Calculated properties

When InPdTh (P6̄2m, hexagonal) is calculated with r2SCAN meta-GGA, the bulk modulus is 107 GPa.
When BeGeN₂ (Pna2₁, orthorhombic) is calculated with r2SCAN meta-GGA, the density is 4.96 g/cm³ and the cohesive energy is 5.08 eV/atom.
We ran r2SCAN meta-GGA on the (112) surface of MnMgN₂ (I4̄2d, tetragonal) and found that its surface energy is 1.31 J/m².
We ran r2SCAN meta-GGA on BiLaO₄ (P2₁/c, monoclinic) and found that its density is 7.64 g/cm³, its energy above competing phases is -15 meV/atom and its cohesive energy is 5.10 eV/atom.
When F_{O} in kotoite-type Cd₃B₂O₆ is calculated with a hydrogen-like model (on r2SCAN's band mass) (remark: a hydrogen-like estimate), the F's donor level below the conduction-band bottom, by HSE06 is 0.06 eV and the defect's deepest level by HSE06, from the nearer band edge is 0.06 eV.
When W₂TaTi₂C₅ (P6₃/mmc, hexagonal) is calculated with r2SCAN meta-GGA, the bulk modulus is 327 GPa.
When InAgSi₂O₆ (C2/c, monoclinic) is calculated with a fit to the RPA's screening (on r2SCAN's bands), the inverse range of the screening is 1.44 Å⁻¹.
We ran r2SCAN meta-GGA on the (001) surface of Li2As7Te12 (Cm) and found that its surface energy is 0.06 J/m².